First-principles data

Crystal  Space group  System  Method  Remark  Result
Sc2TaFe  Imm2  -  r²SCAN  -  N(E) within ~0.2 eV of EF 0.562 states/eV per atom; average electron speed at the Fermi level 3.526 10⁵ m/s; polycrystalline shear modulus in the Voigt-Reuss-Hill approximation 67.43 GPa; VRH Young's modulus 167.8 GPa; Voigt-Reuss-Hill Poisson ratio ν_VRH 0.244; longitudinal sound velocity vl (polycrystalline) 5.155 km/s
ZrCo5  P6/mmm  -  r²SCAN  -  N(E) within ~0.2 eV of EF 1.049 states/eV per atom; spin polarisation near the Fermi level -59.01 %; maximum local spin moment 1.812 μ_B; E − E(F-43m) 20.90 meV/atom
MoCo4Ga3  P4/mmm  -  PBEsol+SOC  -  N(E) within ~0.2 eV of EF 0.635 states/eV per atom
Cr5Ir  P4/mmm  +3% (001) biaxial strain  GGA-PBEsol  doubtful  N(E) within ~0.2 eV of EF 0.966 states/eV per atom; spin polarisation near the Fermi level 20.29 %; maximum local spin moment 1.055 μ_B; E_MCA (positive: easy axis, negative: easy plane) -0.178 meV/atom; E_MCA/V (easy axis positive) -2.358 MJ/m³; μ_orb of the most magnetic element 0.004 μ_B
ordered W0.5Mo0.5  Cmm2  +2% (001) biaxial strain  GGA-PBEsol  -  N(E) within ~0.2 eV of EF 0.571 states/eV per atom; E_strain 17.31 meV/atom; mean in-plane normal stress in the tension-positive convention 8.863 GPa
Sn2GePb  I-42d  +1.5% uniaxial deformation along [001]  HSE  -  N(E) within ~0.2 eV of EF 0.037 states/eV per atom
Nb2MoAl  Fm-3m  -  r²SCAN  -  N(E) within ~0.2 eV of EF 1.028 states/eV per atom; average electron speed at the Fermi level 3.152 10⁵ m/s; elastic stiffness constant C11 175.6 GPa; elastic stiffness constant C12 191.9 GPa; elastic stiffness constant C44 74.98 GPa
Sn5OTe4  R-3m  -  GGA-PBEsol  -  N(E) within ~0.2 eV of EF 0.174 states/eV per atom
cobalt disilicide  Pnnm  -  HSE  -  N(E) within ~0.2 eV of EF 0.209 states/eV per atom
TiPdAu  I4mm  uniaxial ε_[110] = -3%, ε⊥ = 0  LDA  -  N(E) within ~0.2 eV of EF 0.524 states/eV per atom; average electron speed at the Fermi level 3.653 10⁵ m/s; E_strain 16.82 meV/atom; uniaxial stress (tension positive) -12.39 GPa
MnPdP  P-62m  120° magnetically ordered state  HSE  -  N(E) within ~0.2 eV of EF 0.305 states/eV per atom; maximum local spin moment 3.908 μ_B
BaAs3  C2/m  +1% uniaxial deformation along [001]  AM05  -  N(E) within ~0.2 eV of EF 0.117 states/eV per atom; E_strain 0.452 meV/atom; uniaxial stress (tension positive) 0.487 GPa